DFT results

Task: estimate the DFT (r2SCAN) result for a defect pair of In replacing Ga and Al replacing Ga in monoclinic Ga2O3 (charge state 0, at the Ga site coordinated by 6 O at 1.94–2.07 Å).
Answer: Q_O (Bader, single atom at r = 3.2 Å from the defect centre) -1.40 e, Q_O (Bader, single atom at r = 3.3 Å from the defect centre) -1.39 e, avg. Bader charge (2 O sites, 3.5 Å from defect center) -1.30 e, Q_O (Bader, single atom at r = 3.7 Å from the defect centre) -1.30 e, Q_Ga (Bader, single atom at r = 4.0 Å from the defect centre) 2.00 e and Q_Ga (Bader, single atom at r = 4.5 Å from the defect centre) 2.00 e

Q: What does DFT (r2SCAN) give for a defect pair of La replacing Al and Ca replacing Al in corundum (Al2O3) (charge state -1)?
A: The Q_O (Bader, single atom at r = 2.8 Å from the defect centre) is -1.62 e, the avg. Bader charge (2 O sites, 3.0 Å from defect center) is -1.62 e, the Bader charge of one O atom 3.4 Å from the defect center (lower value of the 2 types at that distance) is -1.67 e, the O QTAIM charge (single atom, 3.4 Å from the defect centre, higher-valued of 2 site types there) is -1.58 e, the avg. Bader charge (2 O sites, 3.6 Å from defect center) is -1.62 e and the Q_O (Bader, single atom at r = 4.1 Å from the defect centre) is -1.63 e.

Q: What does DFT (r2SCAN) give for a defect pair of Zn replacing In and C replacing O in bixbyite In2O3 (charge state +3, at the In site coordinated by 6 O at 2.13–2.23 Å)?
A: The Q_O (Bader, single atom at r = 2.2 Å from the defect centre) is -1.30 e, the avg. Bader charge (3 O sites, 2.3 Å from defect center) is -1.27 e, the Q_O (Bader, single atom at r = 2.9 Å from the defect centre) is -1.27 e, the avg. Bader charge (2 In sites, 3.1 Å from defect center) is 1.88 e, the avg. Bader charge (2 O sites, 3.3 Å from defect center) is -1.27 e and the Q_In (Bader, single atom at r = 3.3 Å from the defect centre) is 1.86 e.

Task: estimate the r²SCAN on r²SCAN+rVV10 geometries result for an O atom (in C2H3O2; bonded to C, and to La of the surface; accepting an H bond from O) of the adsorbed product of the step OH* + AcOH → OAc* + H2O on hydroxylated hexagonal La2O3(0001), with 10.0 OH per nm² (coverage 0.83 per nm²) (remark: one of several forms of this termination; the surface is metastable, as it has a lower form; the product may have lower forms; a little less sure, as it converged slowly).
Answer: QTAIM charge of O in the presence of the core hole, including the hole's charge -0.72 e and Bader electrons gained by the adsorbate upon core-hole creation (overestimates the charge transfer) 0.16

Task: estimate the DFT (r2SCAN) result for the V_N–O complex in V2N [P-31m, no. 162] (lowest in energy of the symmetry-distinct N sites, O–V coordination number 6).
Answer: net Bader charge of oxygen -1.40 e and oxygen atomic volume V from Bader partitioning 8.4 Å^3

Task: estimate the DFT (r2SCAN) result for a defect pair of the O vacancy and N replacing O in rhombohedral perovskite LaAlO3 (charge state +3).
Answer: Q_O (Bader, single atom at r = 2.9 Å from the defect centre) -1.57 e, Q_O (Bader, single atom at r = 3.0 Å from the defect centre) -1.55 e, avg. Bader charge (2 Al sites, 3.1 Å from defect center) 2.50 e, Q_O (Bader, single atom at r = 3.2 Å from the defect centre) -1.58 e, Q_O (Bader, single atom at r = 3.3 Å from the defect centre) -1.56 e and Q_O (Bader, single atom at r = 3.4 Å from the defect centre) -1.56 e

Task: estimate the r²SCAN on r²SCAN+rVV10 geometries result for an O atom (bonded to C, and to Hf of the surface; accepting an H bond from O) of intact adsorbed acetylacetone (enol) on hydroxylated monoclinic HfO2(-111), with 2.3 terminal OH, 2.3 bridging OH and 2.3 H2O per nm² (coverage 0.76 per nm²) (remark: at best metastable, as a reacted form is lower).
Answer: ground-state partial charge on O from Bader analysis -1.25 e, QTAIM charge of O in the presence of the core hole, including the hole's charge -0.76 e and Bader electrons gained by the adsorbate upon core-hole creation (overestimates the charge transfer) 0.14

Q: What does DFT (r2SCAN) give for a defect pair of Hf replacing Y and Hf replacing Y in cubic Y2O3 [Ia-3, no. 206] (charge state 0, at the Y site coordinated by 6 O at 2.25–2.33 Å)?
A: The Q_O (Bader, single atom at r = 1.3 Å from the defect centre) is -1.40 e, the avg. Bader charge (2 O sites, 2.6 Å from defect center) is -1.44 e, the Q_O (Bader, single atom at r = 2.7 Å from the defect centre) is -1.44 e, the avg. Bader charge (2 O sites, 2.8 Å from defect center) is -1.45 e, the Q_Y (Bader, single atom at r = 2.9 Å from the defect centre) is 2.21 e and the avg. Bader charge (2 O sites, 3.1 Å from defect center) is -1.46 e.

Q: What does DFT (r2SCAN) give for a defect pair of La replacing Zr and C replacing O in baddeleyite (ZrO2) (charge -1, on the O site with 4 Zr at 2.15 to 2.27 Å, atom: O with 2 Zr at 1.99 to 2.10 Å and 1 La at 2.32 Å, 2.3 Å from the defect)?
A: The ground-state q_Bader(O) is -1.29 e and the Δq_Bader(O) relative to the pristine bulk is 0.01 e.

Task: estimate the r²SCAN on r²SCAN+rVV10 geometries result for a surface O atom (bonded to Si, and to Bi of the adsorbate; 0.4 Å below the adsorbate-free surface's top heavy atom) beside the adsorbed product of the step O-BiCl2* + Sb(SiMe3)3 → O-BiCl(Sb(SiMe3)2)* + SiMe3Cl (earlier: BiCl3 binds at O-H and loses Cl as HCl) on (101) surface of α-cristobalite SiO2 with a single-silanol density of 4.9 nm⁻² (adsorbate coverage of 0.61 per nm²) (remark: the product may have lower forms; less sure, as electrons probably drifted into a level that the hole pulls down).
Answer: QTAIM charge of O in the presence of the core hole, including the hole's charge -0.85 e

Q: What does r²SCAN on r²SCAN+rVV10 geometries give for an O atom (in a molecule with no bond to the surface; bonded to H and C; accepting an H bond from N, donating an H bond to N) of intact adsorbed MeOH on a-Si3N4 with 4.3 NH2/nm² and 4.3 NH/nm² (adsorbate coverage of 0.86 per nm²) (remark: one small patch, and a learned potential made the glass; the surface is metastable, as it has a lower form)?
A: The ground-state partial charge on O from Bader analysis is -1.23 e, the QTAIM charge of O in the presence of the core hole, including the hole's charge is -0.97 e and the Bader electrons gained by the adsorbate upon core-hole creation (overestimates the charge transfer) is 0.14.

Task: estimate the DFT (r2SCAN) result for Pb replacing Mg in MgO (charge +2, atom: O with 5 Mg at 2.12 to 2.17 Å and 1 Pb at 2.14 Å, 2.1 Å from the defect).
Answer: ground-state q_Bader(O) -1.48 e and Δq_Bader(O) relative to the pristine bulk 0.19 e

Q: What does r²SCAN on r²SCAN+rVV10 geometries give for an O atom (bonded to H and C; donating 2 H bonds to O) of intact adsorbed acetylacetone (enol) on clean Cu2O(111) (adsorbate coverage of 0.81 per nm²) (remark: another termination may be more stable; the surface is metastable, as it has a lower form; includes a rearrangement of the slab; less sure, as electrons probably drifted into a level that the hole pulls down)?
A: The QTAIM charge of O in the presence of the core hole, including the hole's charge is -0.77 e and the Bader electrons gained by the adsorbate upon core-hole creation (overestimates the charge transfer) is 0.22.

Q: What does r²SCAN on r²SCAN+rVV10 geometries give for an O atom (bonded to C and Si) of intact adsorbed SiPh(OMe)3 on adsorbate-free Mo (110) facet (adsorbate coverage of 0.65 per nm²) (remark: the hole is probably overscreened in this small cell; a charge-transfer final state, so the main line may lie higher)?
A: The QTAIM charge of O in the presence of the core hole, including the hole's charge is -0.81 e and the Bader electrons gained by the adsorbate upon core-hole creation (overestimates the charge transfer) is 0.64.

Q: What does r²SCAN on r²SCAN+rVV10 geometries give for a surface O atom (bonded to H and Al, and to In of the adsorbate; accepting an H bond from N, donating an H bond to O; level with the adsorbate-free surface's top heavy atom) beside intact adsorbed InMe3 on (10-10) surface of AlN with one OH group bound to each outermost aluminum atom and one hydrogen atom to each outermost nitrogen atom (adsorbate coverage of 1.08 per nm²) (remark: the surface is metastable, as it has a lower form)?
A: The ground-state partial charge on O from Bader analysis is -1.48 e and the QTAIM charge of O in the presence of the core hole, including the hole's charge is -0.91 e.

Q: What does r²SCAN on r²SCAN+rVV10 geometries give for a surface O atom (bonded to 2 Zn, and to Si of the adsorbate; level with the adsorbate-free surface's top heavy atom) beside reacted SiH4 (split into SiH3 (on O) and H (on Zn)) on bare w-ZnO(10-10) (adsorbate coverage of 0.75 per nm²) (remark: other products may be lower)?
A: The ground-state partial charge on O from Bader analysis is -1.50 e and the QTAIM charge of O in the presence of the core hole, including the hole's charge is -0.91 e.